Computed values

| Crystal | Space group | System | Functional | Result |
|---|---|---|---|---|
| Ga2Al4P3Bi3 | P-4m2 | - | M06-2X | calculated direct band gap 2.675 eV |
| barium hafnium zirconium oxide Ba3HfZr2O9 | P-3m1, #164 | +1.12% shear strain between [0001] and [11-20] | HSE06 | calculated direct band gap 5.037 eV; ΔE vs. the undeformed cell 0.639 meV/atom; τ 1.247 GPa |
| silver gold aluminum oxide AgAuAl2O4 | P-6m2, #187 | at 2.5 GPa | PBEsol+D3(BJ) | calculated direct band gap 1.800 eV |
| Si3Ge2Sn | I-4m2, #119 | -2.4% uniaxial strain along [001] | HSE06 | calculated direct band gap 0.687 eV |
| Mg2CdZnTe4 | P3m1 | - | HSE06 | calculated direct band gap 2.045 eV |
| Na2KAt3 | P-3m1, #164 | - | DD-r2SCANH | calculated direct band gap 4.823 eV |
| LiCuInAlTe4 | I-4, #82 | +2% uniaxial strain along [110] | HSEsol | calculated direct band gap 2.000 eV |
| LaH2I | R-3m, #166 | - | HSE06+D3(BJ) | calculated direct band gap 3.456 eV |